Simulation summary

At the r²SCAN level, a Hg substitutional on In (site 1 of 7) in Ti₅In₁₁ in P4mm (1 out of 22) shows an electronic density of states near the Fermi level (within about 0.4 eV) of 0.519 states/eV per atom. At the PBEsol+DMFT level, a Hf substitutional on Fe in B2 iron monoaluminide (1 out of 16) shows a long-time d-shell moment in the paramagnet (maximum over sites) of 0.667 Bohr magnetons and a largest instantaneous d-shell moment m_inst of 1.788 Bohr magnetons. At the vdW-DF3-opt1 level, LaNiCu₂ in R3m shows an electronic density of states near the Fermi level (within about 0.2 eV) of 0.558 states/eV per atom and a mean carrier speed at the Fermi energy of 3.546 10⁵ m/s. At the MACE-MPA-0 (machine-learned potential) level, In₅As₂Sb₃(112̄0) surface in R3̄m (thickness t = 8.2 Å) shows an E_surf of 0.3 J/m^2. According to r²SCAN, CsUAuTe₃(110) surface in Cmcm (thickness t = 12.5 Å) (remark: doubtful: it includes the strain energy of another functional's geometry) has an E_surf of 0.3 J/m^2. At the GGA-PBEsol level, a Si substitutional on As in KZnAs in P6̄m2 (1 out of 12) (remark: doubtful) shows a substitution energy E_sub of 1.7 eV. At the r²SCAN level, CaIr₂GaSi(100) surface in P4/nmm (thickness t = 6.2 Å) shows a workfunction of 4.3 eV. According to r2SCAN+rVV10, ScMo3Fe8 in P3m1 (remark: doubtful) has an electronic density of states near the Fermi level (within about 0.4 eV) of 0.827 states/eV per atom, an electron spin polarization in an energy window around EF of 11.97 % and a largest on-site spin moment of 2.730 Bohr magnetons. At the r²SCAN level, a neutral Sn vacancy in Ba3AlSn2O9 in P-3m1 (30-atom cell) shows a mean outward displacement of first-shell atoms from the defect site of 0.187 angstrom and a maximum displacement of a host atom from its unrelaxed position of 0.263 angstrom. According to EAM (force field), Ag₃Cu₂ in P4/mmm (remark: without LO-TO splitting) has a highest Γ-point phonon frequency of 238 cm⁻¹. At the SevenNet-l3i5 (machine-learned potential) level, SrPb₅Te₆ in P3̄1m shows a Voigt–Reuss–Hill shear modulus of 16.85 GPa, a polycrystalline Young's modulus (Hill) of 43.53 GPa, a maximum phonon frequency at Γ (simulation cell) of 111.6 cm⁻¹, an alloy formation enthalpy from the P63/mmc parent compounds SrTe and PbTe of 2.618 meV per atom, a νH of 0.291 and a polycrystalline longitudinal sound velocity of 2.809 km s⁻¹. According to GGA-PBEsol, ZnHgGe₂P₂As₂ in P1 has a Voigt–Reuss–Hill shear modulus of 38.39 GPa, a polycrystalline Young's modulus (Hill) of 97.72 GPa, a maximum phonon frequency at Γ (simulation cell) of 370.6 cm⁻¹, an alloy formation enthalpy from the Cc parent compounds ZnGePAs and HgGePAs of 7.074 meV per atom, a νH of 0.273 and a polycrystalline longitudinal sound velocity of 4.606 km s⁻¹. At the HISS level, TiRu₅Al₄(110) surface in P4/mmm (thickness t = 6.4 Å) shows a calculated VBM–CBM gap of 0.0 eV. At the HSE level, a Se substitutional on W in barium tungstate in C2/c (1 out of 4) shows a unit-cell parameter a of 5.606 angstrom, a lattice parameter c of 12.80 angstrom, an average bond length at the dopant site (4 nearest neighbors) of 1.643 angstrom and a relative change in volume per atom of -1.233 %. At the optB88-vdW level, a W substitutional on Mg in B3 magnesium selenide (1 out of 27) shows a total magnetization of the cell of 4 Bohr magnetons and a largest on-site spin moment of 2.472 Bohr magnetons. At the r2SCAN+rVV10+SOC level, a C substitutional on B in Pt₃B₂ in R3̄c (1 out of 16) shows a substitution energy E_sub of 3.0 eV. According to PET-OMat-S (machine-learned potential), a neutral vanadium-on-Ti antisite in Ti₂V₂C₃N in R3̄m (32-atom cell, chemical potentials of the pure elements) has a defect formation energy of 1.3 eV. At the GGA-PBEsol level, an Ir substitutional on Rh in LiRhF₆ in R3̄ (1 out of 4) (remark: doubtful: the run may have ended in a false, metastable or unconverged electronic or spin state) shows an electronic density of states near the Fermi level (within about 0.4 eV) of 0.641 states/eV per atom, an electron spin polarization in an energy window around EF of -50.51 %, a total magnetization of the cell of 5.78 Bohr magnetons and a largest on-site spin moment of 1.110 Bohr magnetons. According to r2SCAN+D3(BJ), a two-dimensional crystal of TaPdTe₂ in P2₁/c (1-layer) has a mean nearest-neighbor separation of 2.689 angstrom, a vertical distance between the top and bottom atoms of 4.806 angstrom, a unit-cell parameter a of 6.382 angstrom and a lattice constant b of 8.296 angstrom. At the WC level, a slab cut parallel to the (112̄0) plane of MgZnIn (thickness ≈ 9 Å, Sn substituted for the outermost In) shows an electronic density of states near the Fermi level (within about 0.2 eV) of 0.494 states/eV per atom. At the r²SCAN level, a neutral Ge vacancy (site 2 of 3) in Ir5Ge7 in I4mm (36-atom cell, Ge-rich) shows a defect formation energy of 2.0 eV. At the r²SCAN level, a Mn substitutional on Mo in MoAl₅ in C2/c (1 out of 6) shows an electronic density of states near the Fermi level (within about 0.4 eV) of 0.271 states/eV per atom, an electron spin polarization in an energy window around EF of 7.23 %, a total magnetization of the cell of 1.764 Bohr magnetons and a largest on-site spin moment of 2.756 Bohr magnetons. According to r²SCAN, Rb₂N₃I(100) surface in P4/mbm (thickness t = 15.5 Å) has a calculated VBM–CBM gap of 4.6 eV. According to r²SCAN, ZrTiCoPd in P4mm has a calculated VBM–CBM gap of 0.0 eV. According to BEEF-vdW, a Pd substitutional on Hg in stannite Cu₂HgSnTe₄ (1 out of 4) (remark: doubtful: it includes the strain energy of another functional's geometry) has a substitution energy E_sub of 0.0 eV. According to GGA-PBEsol, Sr₃PdSn₃Bi₂ in P6̄2m has an electronic density of states near the Fermi level (within about 0.2 eV) of 0.487 states/eV per atom. According to optB88-vdW, the neutral Ca vacancy in Ba₅Ca in Amm2 (calcium-rich, 36 atoms/cell) (remark: doubtful: it includes the strain energy of another functional's geometry) has a defect formation energy of 1.0 eV. At the GGA-PBEsol level, an In substitutional on Mo (site 1 of 3) in V₃Mo₅N₈ in P6̄m2 (6.67% In substitution) shows an electronic density of states near the Fermi level (within about 0.4 eV) of 0.416 states/eV per atom. At the HISS level, WSTe in R3m shows a calculated VBM–CBM gap of 0.9 eV. At the HSE level, RbTlIn₂I₄ in P2/m shows a unit-cell parameter a of 8.771 angstrom, a lattice constant b of 5.067 angstrom and a lattice parameter c of 8.777 angstrom. According to r2SCAN+D3(BJ)-ATM, HgZnS₂(010) surface in Pmc2₁ (thickness t = 13.8 Å) has an electron affinity of 4.5 eV. At the OFR2 level, Ti₂WCu₄Al(100) surface in P2₁/m (thickness t = 11.6 Å) shows a workfunction of 3.4 eV.